{"compound": "HfRhGa", "space_group": "P-62m", "system": "dilute As solute", "method": "r2SCAN", "remark": "it replaces Ga; with a chemical potential of -0.73 eV for the replaced atom", "ΔH_sol (elemental solute reference) [eV]": -1.06}
{"compound": "Ni2In-type GaPtMn", "system": "isolated W solute atom", "method": "r2SCAN", "remark": "it replaces Mn; with a chemical potential of -0.53 eV for the replaced atom", "ΔH_sol (elemental solute reference) [eV]": 1.32}
{"compound": "hcp aluminum", "space_group": "P6_3/mmc, #194", "system": "isolated Cu solute atom", "method": "r2SCAN", "remark": "it replaces Al", "ΔH_sol (elemental solute reference) [eV]": 0.00, "volume change [Å³ per solute atom]": -6.1, "E_bind of the solute with its most strongly bound neighboring vacancy [eV]": 0.08}
{"compound": "L12 AgCu3", "system": "isolated Mn solute atom", "method": "r2SCAN", "remark": "it replaces Ag; with a chemical potential of 0.0 eV for the replaced atom", "ΔH_sol (elemental solute reference) [eV]": -0.35}
{"compound": "hexagonal WC", "space_group": "P-6m2", "system": "dilute Sc solute on W's site", "method": "r2SCAN", "remark": "with a chemical potential of -0.35 eV for the replaced atom", "ΔH_sol (elemental solute reference) [eV]": 1.42}
{"compound": "molybdenum", "system": "isolated Cu solute atom", "method": "r2SCAN", "remark": "it replaces Mo", "ΔH_sol (elemental solute reference) [eV]": 1.12, "enthalpy of dissolution per solute atom at saturation [eV]": 1.12, "volume change [Å³ per solute atom]": -3.2, "E_bind of the solute with its most strongly bound neighboring vacancy [eV]": 0.17}
{"compound": "D023 Pd3Mn", "system": "isolated Co solute atom", "method": "r2SCAN", "remark": "it replaces Pd; with a chemical potential of -0.09 eV for the replaced atom", "ΔH_sol (elemental solute reference) [eV]": 0.17}
{"compound": "α-titanium", "system": "isolated In solute atom", "method": "r2SCAN", "remark": "it replaces Ti", "ΔH_sol (elemental solute reference) [eV]": -0.53, "enthalpy of dissolution per solute atom at saturation [eV]": 0.25, "volume change [Å³ per solute atom]": 3.6, "E_bind of the solute with its most strongly bound neighboring vacancy [eV]": 0.22}
{"compound": "γ-Al12Mg17", "system": "isolated Mn solute atom", "method": "r2SCAN", "remark": "it replaces Al; with a chemical potential of 0.0 eV for the replaced atom", "ΔH_sol (elemental solute reference) [eV]": -0.04}
{"compound": "TiRe", "space_group": "Pm-3m", "system": "dilute Al solute", "method": "r2SCAN", "remark": "it replaces Re; with a chemical potential of -0.52 eV for the replaced atom", "ΔH_sol (elemental solute reference) [eV]": -1.01}
{"compound": "tetragonal Ru2DySi2", "space_group": "I4/mmm, #139", "system": "isolated Zr solute atom", "method": "r2SCAN", "remark": "it replaces Dy; with a chemical potential of -2.26 eV for the replaced atom", "ΔH_sol (elemental solute reference) [eV]": -1.46}
{"compound": "rock-salt NbC", "space_group": "Fm-3m", "system": "dilute Ca solute on Nb's site", "method": "r2SCAN", "remark": "with a chemical potential of -1.29 eV for the replaced atom", "ΔH_sol (elemental solute reference) [eV]": 0.60}
{"compound": "tetragonal Zr5Te4", "space_group": "I4/m, #87", "system": "isolated Fe solute atom", "method": "r2SCAN", "remark": "it replaces Zr; with a chemical potential of -0.33 eV for the replaced atom", "ΔH_sol (elemental solute reference) [eV]": 1.03}
{"compound": "hexagonal Sn2Zn3PtNi", "space_group": "P6_3/mmc, #194", "system": "isolated Se solute atom", "method": "r2SCAN", "remark": "it replaces Zn; with a chemical potential of -0.17 eV for the replaced atom", "ΔH_sol (elemental solute reference) [eV]": 0.21}
{"compound": "rhombohedral Ir3CaSi7", "space_group": "R-3c, #167", "system": "isolated Co solute atom", "method": "r2SCAN", "remark": "it replaces Ir; with a chemical potential of -2.0 eV for the replaced atom", "ΔH_sol (elemental solute reference) [eV]": -0.63}
{"compound": "hexagonal Nb4CrS8", "space_group": "P6_3/mmc, #194", "system": "isolated Mn solute atom", "method": "r2SCAN", "remark": "it replaces Cr; with a chemical potential of -2.48 eV for the replaced atom", "ΔH_sol (elemental solute reference) [eV]": -2.30}
{"compound": "C49 titanium disilicide", "system": "isolated Zr solute atom", "method": "r2SCAN", "remark": "it replaces Ti; with a chemical potential of -1.64 eV for the replaced atom", "ΔH_sol (elemental solute reference) [eV]": -1.62}
{"compound": "B2 ruthenium aluminide", "system": "isolated Nb solute atom", "method": "r2SCAN", "remark": "it replaces Al; with a chemical potential of -1.42 eV for the replaced atom", "ΔH_sol (elemental solute reference) [eV]": -1.65}
{"compound": "titanium mononitride", "system": "isolated As solute atom", "method": "r2SCAN", "remark": "it replaces N; with a chemical potential of -2.92 eV for the replaced atom", "ΔH_sol (elemental solute reference) [eV]": 3.16}
{"compound": "ε1-copper germanide", "system": "isolated As solute atom", "method": "r2SCAN", "remark": "it replaces Ge; with a chemical potential of 0.0 eV for the replaced atom", "ΔH_sol (elemental solute reference) [eV]": 0.18}
{"compound": "MoN", "space_group": "P63/mmc", "system": "dilute Mn solute", "method": "r2SCAN", "remark": "it replaces Mo; with a chemical potential of 0.0 eV for the replaced atom", "ΔH_sol (elemental solute reference) [eV]": -0.27}
{"compound": "D019 SnFe3", "system": "isolated Ni solute atom", "method": "r2SCAN", "remark": "it replaces Fe; with a chemical potential of 0.0 eV for the replaced atom", "ΔH_sol (elemental solute reference) [eV]": -0.17}
{"compound": "orthorhombic Ga6Fe6Mn", "space_group": "Immm, #71", "system": "isolated Mg solute atom", "method": "r2SCAN", "remark": "it replaces Mn; with a chemical potential of -0.52 eV for the replaced atom", "ΔH_sol (elemental solute reference) [eV]": -0.35}
{"compound": "η-Sn4Au", "space_group": "Ccce, #68", "system": "isolated Ru solute atom", "method": "r2SCAN", "remark": "it replaces Au; with a chemical potential of -0.29 eV for the replaced atom", "ΔH_sol (elemental solute reference) [eV]": -0.86}